Computed values

A neutral In vacancy in CaCu2In in Pmma (32-atom cell) was studied in HSE12s, where its density of states within about 0.4 eV of the Fermi energy equals 0.344 states/eV per atom.
Within PBEsol, neutral Ti on the Ru site in tetragonal Ba<sub>2</sub>TiRuO<sub>6</sub> in P4/mmm, No. 123 (40-site supercell) is found to have a density of states within about 0.4 eV of the Fermi energy of 0.342 states/eV per atom.
Within r2SCAN+D3(BJ)-ATM, AgCu3Au4Sn4 in C2/m is found to have a density of states within about 0.4 eV of the Fermi energy of 0.288 states/eV per atom.
N-site P (4-fold site) in tetragonal Nb<sub>4</sub>N<sub>5</sub> in I4/m, No. 87 (20% P substitution) was studied in HSE12, where its density of states within about 0.4 eV of the Fermi energy equals 0.317 states/eV per atom.
Cr-site Na in C11b Cr<sub>2</sub>Al (1-in-18 replacement) was studied in SCAN+rVV10, where its density of states within about 0.4 eV of the Fermi energy equals 0.706 states/eV per atom.
The neutral Mg vacancy (next to 1 Ga, 10 Mg and 1 Sn) in hexagonal Mg<sub>14</sub>GaSn in P-6m2, No. 187 (32-site supercell) was studied in r2SCAN, where its density of states within about 0.4 eV of the Fermi energy equals 0.395 states/eV per atom.
Within optB88-vdW, neutral Rh on the Ga site (5-fold site) in tetragonal Ca<sub>2</sub>Rh<sub>4</sub>InGa<sub>3</sub> in P-4m2, No. 115 (30-site supercell) is found to have a density of states within about 0.4 eV of the Fermi energy of 0.527 states/eV per atom.
Within r2SCAN, hexagonal CaNi<sub>5</sub> in P6/mmm, No. 191 is found to have a density of states within about 0.4 eV of the Fermi energy of 1.035 states/eV per atom, a near-E<sub>F</sub> spin polarization of -65.46 % and a largest local magnetic moment (spin contribution) of 0.607 μB.
Within PBEsol, orthorhombic Mo<sub>2</sub>As<sub>2</sub>P in Imm2, No. 44 is found to have a density of states within about 0.4 eV of the Fermi energy of 0.269 states/eV per atom and a mixing energy relative to Mo<sub>2</sub>P<sub>3</sub> and Mo<sub>2</sub>As<sub>3</sub> in the P-6m2 structure of 33.65 meV per atom.
Ta-site W in tetragonal TaPtZn<sub>2</sub> in P4mm, No. 99 (1-in-8 replacement) was studied in rev-vdW-DF2, where its density of states within about 0.4 eV of the Fermi energy equals 0.338 states/eV per atom.
Within vdW-DF-C09, the neutral In vacancy in rhombohedral Mg<sub>3</sub>Ni<sub>2</sub>In<sub>2</sub> in R-3m, No. 166 (28-site supercell) is found to have a density of states within about 0.4 eV of the Fermi energy of 0.419 states/eV per atom.
The neutral Mo vacancy in tetragonal MoRh<sub>2</sub>Cu in I4/mmm, No. 139 (32-site supercell) was studied in r2SCAN, where its density of states within about 0.4 eV of the Fermi energy equals 0.719 states/eV per atom.
Within HSE06, the neutral Y vacancy in trigonal Y<sub>3</sub>Au<sub>2</sub>Ag<sub>3</sub> in P31m, No. 157 (24-site supercell) is found to have a density of states within about 0.4 eV of the Fermi energy of 0.522 states/eV per atom.
Within N12, hexagonal Nb<sub>2</sub>Co<sub>12</sub>P<sub>7</sub> in P-6, No. 174 is found to have a density of states within about 0.4 eV of the Fermi energy of 0.940 states/eV per atom, a near-E<sub>F</sub> spin polarization of -11.02 % and a largest local magnetic moment (spin contribution) of 0.481 μB.
Within PBEsol, Ta-site Sb in trigonal tantalum disilicide (TaSi<sub>2</sub>) in P3<sub>2</sub>12, No. 153 (1-in-9 replacement) is found to have a density of states within about 0.4 eV of the Fermi energy of 0.315 states/eV per atom.
Within PBEsol, a neutral C interstitial in rhombohedral BaCuZn<sub>2</sub> in R-3m, No. 166 (32-site supercell) is found to have a density of states within about 0.4 eV of the Fermi energy of 0.567 states/eV per atom.
rhombohedral Ti<sub>2</sub>V<sub>11</sub> in R-3m, No. 166 was studied in HSEsol, where its density of states within about 0.4 eV of the Fermi energy equals 0.847 states/eV per atom.
A neutral H interstitial in orthorhombic WMo<sub>2</sub>VSe<sub>8</sub> in Pmm2, No. 25 (24-site supercell) was studied in HSE06, where its density of states within about 0.4 eV of the Fermi energy equals 0.170 states/eV per atom.
Within r2SCAN, orthorhombic LaLu<sub>2</sub>NiAl<sub>3</sub>Ge<sub>2</sub> in Amm2, No. 38 is found to have a density of states within about 0.4 eV of the Fermi energy of 0.420 states/eV per atom and a mixing energy relative to Lu<sub>3</sub>NiAl<sub>3</sub>Ge<sub>2</sub> and La<sub>3</sub>NiAl<sub>3</sub>Ge<sub>2</sub> in the P-62m structure of 19.49 meV per atom.
A neutral Au-on-In antisite in Ti2Pd2Au2InAl in P-4m2 (32-atom cell) was studied in LDA, where its density of states within about 0.4 eV of the Fermi energy equals 0.662 states/eV per atom.
A neutral Mn-on-Hf antisite in Hf2MnNi9 in P4/mmm (48-atom cell) was studied in PBEsol, where its density of states within about 0.4 eV of the Fermi energy equals 0.826 states/eV per atom, its near-E<sub>F</sub> spin polarization equals 17.54 %, its total magnetic moment per cell equals 21.33 μB and its largest local magnetic moment (spin contribution) equals 3.329 μB.
Within PBEsol+U, osbornite (titanium mononitride) is found to have a density of states within about 0.4 eV of the Fermi energy of 0.396 states/eV per atom.
Within revTPSS, hexagonal Pt<sub>2</sub>Si<sub>3</sub> in P6<sub>3</sub>/mmc, No. 194 is found to have a density of states within about 0.4 eV of the Fermi energy of 0.277 states/eV per atom.
Bi substituting for Sn (site 2 of 4) in Sn4SiGe5 in Cm (1 in 12) was studied in SOGGA, where its density of states within about 0.4 eV of the Fermi energy equals 0.184 states/eV per atom.
Within HSE12, Zr-site Sc in cubic ZrMn<sub>4</sub>In in F-43m, No. 216 (1-in-4 replacement) is found to have a density of states within about 0.4 eV of the Fermi energy of 0.334 states/eV per atom, a near-E<sub>F</sub> spin polarization of -24.46 %, a total magnetic moment per cell of 59.89 μB and a largest local magnetic moment (spin contribution) of 4.142 μB.
O-site F (next to 2 Zr) in trigonal Ba<sub>3</sub>Zr<sub>2</sub>TaO<sub>9</sub> in P-3m1, No. 164 (1-in-18 replacement) was studied in PBEsol, where its density of states within about 0.4 eV of the Fermi energy equals 0.214 states/eV per atom.
TiNbCo4Al2 in P-4m2 was studied in PBEsol, where its density of states within about 0.4 eV of the Fermi energy equals 0.836 states/eV per atom.
Si substituting for Ge (site 2 of 3) in Sn2Ge3 in C2/m (1 in 18) was studied in LDA, where its density of states within about 0.4 eV of the Fermi energy equals 0.115 states/eV per atom.
Within SOGGA, a neutral P-on-Au antisite in SrAuP in I-4m2 (30-atom cell) is found to have a density of states within about 0.4 eV of the Fermi energy of 0.284 states/eV per atom.
rhombohedral AgIn<sub>3</sub>Sn<sub>2</sub>S<sub>8</sub> in R3m, No. 160 was studied in r2SCAN, where its density of states within about 0.4 eV of the Fermi energy equals 0.083 states/eV per atom.
Within PBEsol, Pd substituting for Cu (6-fold site) in CuFeSb in R-3m (1 in 8) is found to have a density of states within about 0.4 eV of the Fermi energy of 0.816 states/eV per atom, a near-E<sub>F</sub> spin polarization of -40.42 %, a total magnetic moment per cell of 13.66 μB and a largest local magnetic moment (spin contribution) of 2.008 μB.
rhombohedral ZrTiV<sub>3</sub>Ir in R3m, No. 160 was studied in optB88-vdW, where its density of states within about 0.4 eV of the Fermi energy equals 0.884 states/eV per atom.